DFT results

Os2HfAl (space group Fm-3m) was studied in r²SCAN, where its E<sub>f</sub> equals -0.6 eV per atom.
Within PBE, lead lutetium tantalate (space group R3) is found to have a volume per atom of 15 Å³/atom.